First-principles data

## tetragonal HfZrSi2Se2 [P4/nmm, #129]
r2SCAN results
bulk modulus B: 65 GPa

## monoclinic TiVO4 [P2/c, #13]
r²SCAN+U results
largest atom-resolved magnetic moment: 0.79 μ_B
μ_0M: 0.19 T
ferromagnetic stabilization energy relative to the lowest competing magnetic order: 2 meV per magnetic atom

## orthorhombic Ra2TiPoO6 [Imm2, #44]
r²SCANh results
computed min. direct gap: 3.89 eV
mass density: 8.59 g/cc
decomposition energy ΔE_d (compound minus competing phases): -3 meV atom⁻¹

## EuBi2O4Cl [P4/mmm]
r2SCAN results
mass density: 8.13 g/cc
decomposition energy ΔE_d (compound minus competing phases): -97 meV atom⁻¹
cohesive energy (E_coh): 4.44 eV/atom

## orthorhombic NaOH·2H2O [Pmm2, #25]
r2SCAN results
computed min. direct gap: 4.42 eV

## cubic Li2MgBi [F-43m, #216]
r2SCAN results
largest atom-resolved magnetic moment: 0.19 μ_B
μ_0M: 0.10 T
absolute value of the spin polarization at E_F: 11 %
ferromagnetic stabilization energy relative to the lowest competing magnetic order: 15 meV per magnetic atom

## Na2AlSi3O8(OH) [P-1]
G₀W₀@r²SCAN results
computed E_g,dir − E_g (G0W0, no excitonic effects): 0.02 eV

## trigonal NaMn2InS4 [P-3m1, #164]
r²SCAN, by a search for non-collinear orders results
total magnetization from a noncollinear calculation: 0.00 μB per formula unit

## orthorhombic CsSnSb [Imm2, #44]
HSE06 results
computed min. direct gap: 1.26 eV

## monoclinic PdSeCl [C2/m, #12]
r²SCAN+rVV10 results
formation energy per atom: -0.53 eV/atom

## rhombohedral Ba2MnTcO6 [R-3m, #166]
r²SCAN+U results
computed energy gap: 0.63 eV

## tetragonal ZnFeOCl3 [P-4m2, #115], transition: Néel
r²SCAN+U+rVV10 fit to orders, Monte Carlo results
Néel temperature from energy mapping: 217 K